Relaxed structures from a DFT study of As on Al's site at the As core of the perfect 60° dislocation in AlAs (F-43m)

They can include metastable forms and reference structures, such as a clean host or a free molecule. Learned potentials proposed many of the starting structures, and made any amorphous part.

Carriers that the clean core traps (288 Al and 288 As atoms, charge +2, net moment 2 μB), relaxed in r2SCAN:
576
Lattice="18.933 -19.7561 -0.9002 22.6942 19.7561 0.4501 0 0 16.0645" pbc="T T T"
As 24.821 -0.432 -0.259
As 23.023 -3.703 -0.008
Al 18.335 -2.868 -0.02
Al 25.334 -2.864 -0.005
Al 23.193 -6.168 0.125
As 16.085 -3.737 0.077
As 20.665 -16.871 0.208
Al 23.03 -16.028 0.203
As 23.201 -13.562 0.23
Al 25.557 -12.762 0.244
As 25.619 -10.273 0.218
Al 20.94 -9.452 0.215
As 20.883 -6.988 0.152
As 27.972 -6.914 0.185
Al 16.269 -6.191 0.22
Al 30.31 -5.988 0.243
As 30.358 -3.423 0.154
Al 16.138 -16.059 0.268
As 16.292 -13.603 0.327
Al 18.592 -12.748 0.263
As 18.635 -10.288 0.265
Al 27.96 -9.432 0.257
As 11.174 -0.69 0.348
Al 14.074 -9.518 0.379
As 14.019 -7.088 0.375
Al 11.632 -3.079 0.405
Al 32.901 -2.761 0.449
As 11.781 -10.313 0.511
Al 9.452 -6.4 0.621
As 40.485 -0.438 0.61
Al 35.975 0.432 0.645
As 7.133 -7.07 0.727
As 9.445 -4.005 0.747
As 33.582 -0.365 0.706
As 36.525 2.852 0.784
Al 5.147 -2.849 0.871
Al 34.488 7.029 0.9
Al 8.149 0.364 1.006
Al 1.222 0.45 1.049
Al 32.189 3.939 0.951
As 32.169 6.34 1.005
As 5.74 -0.429 1.058
As 8.851 2.763 1.127
As 29.926 3.11 1.067
Al 29.84 10.27 1.106
As 11.329 6.028 1.246
Al 27.58 7.075 1.176
As 13.673 9.465 1.249
As 27.538 9.498 1.2
Al 11.348 3.495 1.268
As 25.326 6.186 1.299
Al 13.666 6.952 1.308
As 20.681 9.451 1.331
Al 16.023 10.285 1.314
Al 22.988 10.29 1.299
As 23.043 12.749 1.329
As 16.089 12.769 1.314
Al 25.345 13.604 1.283
As 16.255 2.858 1.445
Al 25.46 3.741 1.361
As 18.414 6.162 1.375
Al 20.726 6.99 1.362
Al 18.45 13.571 1.352
As 18.657 16.035 1.412
As 25.527 16.062 1.363
Al 21.032 16.885 1.415
As 23.216 2.86 1.464
Al 18.571 3.7 1.466
As 14.434 -0.502 1.604
As 21.355 -0.435 1.726
As 28.264 -0.367 1.734
Al 16.692 0.414 1.654
Al 23.623 0.424 1.708
As 19.516 -3.709 2.009
As 26.621 -3.651 2.045
Al 21.8 -2.874 1.97
Al 30.257 0.915 2.005
As 24.402 -6.972 2.148
Al 14.936 -2.912 2.078
Al 28.967 -2.762 2.095
Al 19.548 -16.032 2.224
Al 22.049 -12.735 2.239
As 22.106 -10.268 2.225
Al 24.435 -9.449 2.217
As 17.423 -7.009 2.228
Al 19.707 -6.167 2.152
Al 26.729 -6.131 2.171
As 17.222 -16.905 2.263
As 19.725 -13.572 2.264
Al 15.194 -12.754 2.347
As 29.123 -10.315 2.281
Al 17.492 -9.464 2.277
As 31.482 -6.883 2.278
As 15.209 -10.314 2.377
Al 12.874 -6.331 2.401
Al 33.866 -6.133 2.417
As 12.773 -3.909 2.373
Al 10.627 -9.555 2.54
As 34.035 -3.654 2.465
Al 36.471 -2.867 2.524
As 10.6 -7.148 2.602
As 37.032 -0.443 2.642
Al 39.405 0.421 2.625
Al 6.036 -6.237 2.756
Al 8.406 -3.145 2.782
Al 32.66 0.692 2.753
Al 35.52 3.778 2.81
As 6.102 -3.796 2.859
As 33.228 3.06 2.932
As 35.593 6.205 2.89
Al 31.03 7.096 3.034
As 8.895 -0.733 3.073
As 2.308 -0.409 3.05
Al 4.679 0.455 3.071
As 5.24 2.88 3.108
Al 7.664 3.643 3.131
Al 28.776 3.9 3.103
As 30.993 9.506 3.093
As 7.784 6.128 3.157
As 28.738 6.309 3.166
Al 10.153 6.92 3.232
Al 12.508 10.344 3.238
Al 26.406 10.306 3.224
As 12.662 2.793 3.331
As 14.889 6.152 3.338
Al 24.175 7.008 3.313
As 17.195 9.456 3.329
As 24.122 9.458 3.299
Al 19.527 10.277 3.341
As 26.43 12.746 3.276
Al 21.922 13.581 3.347
As 26.607 2.904 3.371
Al 15.016 3.679 3.42
As 21.89 6.162 3.373
Al 17.225 6.983 3.372
As 19.593 12.742 3.357
As 22.132 16.041 3.413
Al 24.466 16.916 3.388
Al 13.232 0.398 3.523
As 19.769 2.865 3.495
Al 22.053 3.708 3.46
As 17.888 -0.434 3.704
Al 20.163 0.421 3.701
Al 27.047 0.493 3.697
As 24.82 -0.432 3.756
As 11.16 -0.833 3.888
As 23.021 -3.703 4.007
Al 18.343 -2.869 3.999
Al 25.332 -2.864 4.01
Al 23.192 -6.167 4.141
As 16.098 -3.743 4.098
As 20.665 -16.871 4.224
Al 23.03 -16.028 4.219
As 23.201 -13.562 4.246
As 25.619 -10.274 4.234
Al 20.94 -9.452 4.231
As 20.882 -6.988 4.167
As 27.972 -6.915 4.2
Al 16.27 -6.197 4.238
As 30.358 -3.423 4.17
Al 16.138 -16.059 4.283
As 16.293 -13.604 4.341
Al 25.557 -12.763 4.258
Al 18.592 -12.748 4.279
As 18.634 -10.287 4.28
Al 27.961 -9.433 4.272
Al 30.31 -5.988 4.26
Al 14.073 -9.513 4.4
As 14.018 -7.083 4.403
Al 11.609 -3.183 4.398
As 11.781 -10.312 4.528
Al 32.901 -2.761 4.466
Al 9.444 -6.417 4.634
As 40.484 -0.438 4.624
As 7.125 -7.078 4.742
As 33.582 -0.365 4.722
Al 35.975 0.432 4.662
As 9.406 -4.024 4.759
As 36.525 2.851 4.8
Al 5.154 -2.85 4.898
Al 34.488 7.03 4.917
Al 32.189 3.94 4.967
As 32.169 6.34 5.021
As 5.745 -0.426 5.089
Al 8.148 0.387 5.107
Al 1.22 0.451 5.061
As 8.853 2.777 5.148
As 29.926 3.11 5.083
Al 29.836 10.264 5.122
Al 27.579 7.072 5.192
As 27.535 9.495 5.216
Al 11.355 3.511 5.308
As 11.329 6.037 5.265
As 25.325 6.184 5.316
Al 13.668 6.954 5.327
As 13.673 9.467 5.265
As 20.682 9.451 5.348
Al 16.023 10.285 5.33
Al 22.989 10.29 5.316
As 23.044 12.75 5.346
As 16.089 12.769 5.33
Al 25.347 13.605 5.302
Al 25.459 3.74 5.377
As 18.413 6.16 5.391
Al 20.725 6.99 5.378
Al 18.45 13.571 5.368
As 18.657 16.035 5.427
As 25.531 16.063 5.384
Al 21.031 16.885 5.429
As 16.254 2.856 5.462
As 23.216 2.859 5.48
Al 18.571 3.698 5.482
As 14.398 -0.508 5.604
As 21.359 -0.436 5.744
Al 16.666 0.408 5.663
Al 23.625 0.425 5.726
As 28.263 -0.367 5.75
As 19.519 -3.71 6.029
Al 21.803 -2.874 5.988
Al 30.256 0.915 6.022
As 26.62 -3.652 6.06
Al 14.923 -2.917 6.077
Al 28.966 -2.762 6.111
Al 19.549 -16.033 6.24
As 22.106 -10.269 6.241
Al 24.435 -9.45 6.233
As 17.425 -7.009 6.246
As 24.402 -6.973 6.164
Al 19.708 -6.168 6.168
Al 26.729 -6.132 6.186
As 17.222 -16.905 6.279
As 19.725 -13.572 6.28
Al 22.049 -12.736 6.255
As 29.123 -10.312 6.298
Al 17.493 -9.464 6.294
As 31.482 -6.883 6.295
Al 15.194 -12.757 6.363
As 15.212 -10.318 6.392
Al 12.864 -6.306 6.422
Al 33.866 -6.133 6.433
As 12.75 -3.876 6.407
As 34.035 -3.653 6.481
Al 36.473 -2.866 6.54
Al 10.628 -9.552 6.556
As 10.598 -7.143 6.619
Al 39.407 0.421 6.642
As 37.034 -0.443 6.659
Al 6.045 -6.227 6.774
Al 8.44 -3.113 6.812
Al 32.659 0.692 6.769
Al 35.52 3.777 6.826
As 6.132 -3.785 6.88
As 33.228 3.06 6.948
As 35.593 6.204 6.905
As 9.084 -0.742 7.077
As 2.296 -0.408 7.064
Al 4.661 0.457 7.089
As 5.239 2.881 7.125
Al 28.777 3.9 7.119
Al 31.03 7.097 7.051
As 30.994 9.507 7.11
Al 7.663 3.651 7.154
As 7.784 6.134 7.175
As 28.738 6.309 7.183
Al 26.409 10.31 7.24
As 12.669 2.757 7.342
Al 10.153 6.925 7.253
Al 24.175 7.009 7.329
As 17.194 9.454 7.345
As 24.124 9.46 7.316
Al 12.509 10.345 7.255
As 26.437 12.751 7.293
As 26.607 2.904 7.387
Al 15.007 3.669 7.434
As 14.887 6.146 7.354
As 21.891 6.162 7.389
Al 17.223 6.981 7.388
Al 19.526 10.276 7.357
As 19.592 12.741 7.373
Al 21.92 13.58 7.363
As 22.127 16.04 7.428
Al 24.46 16.916 7.403
As 19.769 2.864 7.511
Al 22.053 3.708 7.476
Al 13.191 0.324 7.55
As 17.88 -0.434 7.712
Al 20.159 0.42 7.713
Al 27.048 0.493 7.713
As 24.821 -0.432 7.773
As 23.023 -3.703 8.024
Al 18.335 -2.868 8.013
Al 25.334 -2.864 8.027
As 16.085 -3.737 8.109
As 20.665 -16.871 8.241
Al 23.03 -16.028 8.235
Al 20.94 -9.452 8.247
As 20.883 -6.988 8.184
As 27.972 -6.914 8.217
Al 23.193 -6.167 8.158
As 30.358 -3.423 8.186
Al 16.137 -16.059 8.3
As 23.201 -13.562 8.263
Al 25.557 -12.762 8.277
Al 18.592 -12.748 8.295
As 18.635 -10.288 8.297
As 25.619 -10.273 8.251
Al 27.96 -9.432 8.289
Al 16.269 -6.191 8.252
Al 30.31 -5.988 8.276
As 16.292 -13.603 8.359
Al 14.073 -9.518 8.411
As 14.019 -7.088 8.407
Al 11.632 -3.08 8.438
As 11.174 -0.689 8.38
As 11.781 -10.313 8.543
Al 32.901 -2.761 8.482
As 40.485 -0.438 8.642
Al 9.452 -6.4 8.653
As 33.582 -0.365 8.738
Al 35.975 0.432 8.677
As 7.133 -7.07 8.759
As 9.444 -4.005 8.78
As 36.525 2.852 8.816
Al 5.147 -2.849 8.903
Al 34.488 7.029 8.933
Al 8.149 0.364 9.039
Al 32.189 3.939 8.983
As 32.169 6.34 9.037
As 5.741 -0.43 9.09
Al 1.222 0.45 9.081
As 29.926 3.11 9.099
Al 29.84 10.27 9.138
As 8.851 2.763 9.159
Al 27.58 7.075 9.208
As 27.539 9.498 9.232
Al 11.348 3.495 9.3
As 11.329 6.028 9.278
As 25.326 6.186 9.332
Al 13.666 6.952 9.341
As 13.673 9.465 9.281
Al 16.023 10.285 9.346
Al 22.988 10.29 9.331
As 16.089 12.769 9.347
Al 25.345 13.604 9.316
Al 25.46 3.741 9.393
As 18.414 6.162 9.407
Al 20.726 6.99 9.394
As 20.681 9.451 9.364
As 23.043 12.749 9.361
Al 18.45 13.571 9.385
As 18.657 16.035 9.444
As 25.526 16.061 9.395
Al 21.032 16.885 9.447
As 16.255 2.858 9.478
As 23.216 2.86 9.496
Al 18.571 3.701 9.498
As 14.434 -0.502 9.636
Al 16.692 0.415 9.687
Al 23.622 0.424 9.741
As 21.355 -0.435 9.759
As 28.264 -0.367 9.766
As 19.516 -3.709 10.042
Al 21.8 -2.874 10.003
Al 30.256 0.915 10.037
As 26.621 -3.652 10.077
Al 14.936 -2.912 10.11
Al 28.967 -2.762 10.127
Al 24.435 -9.449 10.249
As 24.402 -6.972 10.18
Al 19.707 -6.167 10.184
Al 26.729 -6.131 10.203
As 17.222 -16.906 10.295
Al 19.548 -16.032 10.256
As 19.725 -13.572 10.296
Al 22.049 -12.735 10.271
As 22.106 -10.268 10.257
As 29.123 -10.315 10.314
Al 17.492 -9.464 10.309
As 17.423 -7.009 10.26
As 31.482 -6.883 10.311
Al 15.194 -12.753 10.38
As 15.209 -10.314 10.409
Al 12.874 -6.331 10.434
Al 33.866 -6.133 10.449
As 12.773 -3.909 10.405
As 34.035 -3.654 10.497
Al 10.627 -9.555 10.572
As 10.6 -7.148 10.634
Al 36.471 -2.867 10.556
As 37.032 -0.443 10.674
Al 39.405 0.421 10.657
Al 6.036 -6.237 10.788
Al 8.406 -3.144 10.815
Al 32.66 0.692 10.785
Al 35.52 3.778 10.843
As 6.102 -3.796 10.892
As 35.593 6.205 10.922
As 33.228 3.06 10.964
As 8.894 -0.732 11.106
As 2.308 -0.409 11.082
Al 4.68 0.454 11.103
As 5.24 2.88 11.141
Al 28.776 3.9 11.135
Al 31.03 7.096 11.066
As 30.993 9.506 11.126
Al 7.664 3.642 11.163
As 7.784 6.128 11.189
As 28.738 6.309 11.199
Al 10.153 6.92 11.265
Al 24.175 7.008 11.345
As 24.122 9.458 11.332
Al 12.508 10.344 11.271
Al 26.406 10.306 11.256
As 26.43 12.746 11.308
As 12.662 2.792 11.364
As 26.607 2.904 11.403
As 14.888 6.152 11.37
As 21.89 6.162 11.405
Al 17.225 6.983 11.404
As 17.195 9.456 11.361
Al 19.527 10.277 11.373
As 19.593 12.742 11.389
Al 21.922 13.581 11.379
As 22.132 16.041 11.445
Al 24.466 16.916 11.421
As 19.769 2.865 11.527
Al 15.016 3.678 11.452
Al 22.053 3.708 11.492
Al 13.232 0.398 11.556
As 17.888 -0.434 11.737
Al 20.163 0.421 11.733
Al 27.047 0.493 11.729
As 24.82 -0.432 11.788
As 11.16 -0.834 11.92
As 23.021 -3.703 12.039
Al 18.343 -2.868 12.032
Al 25.332 -2.864 12.042
As 16.098 -3.743 12.13
As 20.882 -6.988 12.199
As 27.972 -6.915 12.233
Al 23.192 -6.167 12.173
As 30.358 -3.423 12.202
As 20.665 -16.871 12.256
Al 16.138 -16.059 12.316
Al 23.03 -16.028 12.251
As 23.202 -13.562 12.278
Al 25.557 -12.763 12.291
Al 18.592 -12.748 12.311
As 18.634 -10.287 12.312
As 25.619 -10.274 12.266
Al 20.94 -9.452 12.263
Al 27.961 -9.433 12.304
Al 16.27 -6.197 12.27
Al 30.31 -5.988 12.292
As 16.293 -13.604 12.374
Al 14.073 -9.513 12.432
As 14.018 -7.083 12.435
Al 11.609 -3.184 12.431
Al 32.901 -2.761 12.498
As 11.781 -10.312 12.56
Al 9.444 -6.417 12.666
As 40.484 -0.438 12.656
Al 35.975 0.432 12.694
As 7.125 -7.078 12.774
As 9.406 -4.024 12.791
As 33.582 -0.365 12.755
As 36.525 2.851 12.832
Al 5.154 -2.85 12.93
Al 34.488 7.03 12.95
Al 32.189 3.94 13
As 5.745 -0.426 13.122
Al 8.147 0.386 13.14
Al 1.22 0.451 13.093
As 29.926 3.111 13.115
As 32.169 6.34 13.053
As 8.853 2.777 13.181
Al 27.579 7.072 13.225
As 27.535 9.495 13.248
Al 29.836 10.264 13.154
Al 11.355 3.511 13.34
As 11.329 6.037 13.298
As 25.325 6.184 13.348
As 13.673 9.467 13.297
Al 22.989 10.29 13.348
Al 25.347 13.605 13.334
Al 25.459 3.74 13.409
As 18.413 6.16 13.423
Al 13.668 6.954 13.359
Al 20.725 6.99 13.41
As 20.682 9.451 13.38
Al 16.023 10.285 13.362
As 23.044 12.75 13.378
As 16.089 12.769 13.363
Al 18.45 13.571 13.4
As 25.531 16.063 13.416
As 16.254 2.856 13.494
As 23.216 2.859 13.513
Al 18.571 3.698 13.514
As 18.657 16.035 13.459
Al 21.031 16.885 13.461
As 14.398 -0.508 13.637
Al 16.666 0.408 13.695
As 21.359 -0.436 13.776
As 28.264 -0.367 13.782
Al 23.625 0.424 13.758
Al 21.803 -2.874 14.02
As 19.519 -3.71 14.061
As 26.62 -3.652 14.092
Al 14.923 -2.917 14.11
Al 28.966 -2.762 14.143
Al 30.256 0.916 14.054
As 24.402 -6.973 14.196
Al 19.708 -6.168 14.2
Al 26.729 -6.132 14.219
As 17.222 -16.905 14.312
Al 19.549 -16.033 14.272
As 19.725 -13.573 14.312
Al 22.049 -12.736 14.287
As 22.106 -10.269 14.273
As 29.123 -10.312 14.331
Al 17.493 -9.464 14.326
Al 24.435 -9.45 14.265
As 17.425 -7.009 14.278
As 31.482 -6.883 14.327
Al 15.194 -12.757 14.395
As 15.212 -10.318 14.424
As 12.75 -3.876 14.439
Al 12.864 -6.306 14.455
Al 33.866 -6.133 14.466
As 34.035 -3.653 14.514
Al 10.628 -9.552 14.589
Al 36.473 -2.866 14.572
As 10.598 -7.143 14.651
As 37.034 -0.443 14.691
Al 39.407 0.42 14.674
Al 6.045 -6.227 14.806
Al 8.44 -3.112 14.844
Al 32.659 0.692 14.802
As 6.132 -3.785 14.912
Al 35.52 3.777 14.859
As 35.593 6.204 14.938
As 33.228 3.06 14.98
As 9.084 -0.742 15.11
As 2.296 -0.408 15.096
Al 4.66 0.457 15.122
Al 31.03 7.097 15.083
As 30.994 9.507 15.142
As 5.239 2.881 15.157
Al 7.663 3.651 15.186
Al 28.776 3.901 15.152
As 7.784 6.135 15.207
As 28.738 6.309 15.215
Al 10.153 6.925 15.285
As 24.124 9.46 15.348
Al 12.509 10.345 15.287
Al 26.409 10.31 15.273
As 26.437 12.751 15.325
As 12.669 2.757 15.375
As 26.607 2.904 15.419
As 14.887 6.146 15.386
As 21.891 6.162 15.421
Al 17.223 6.981 15.42
Al 24.175 7.009 15.361
As 17.194 9.454 15.377
Al 19.526 10.275 15.389
As 19.592 12.741 15.405
Al 21.92 13.58 15.395
Al 24.459 16.916 15.435
As 19.769 2.864 15.543
Al 15.007 3.669 15.466
Al 22.053 3.708 15.508
As 22.127 16.04 15.46
Al 13.19 0.324 15.583
As 17.88 -0.434 15.744
Al 20.159 0.42 15.745
Al 27.048 0.493 15.746
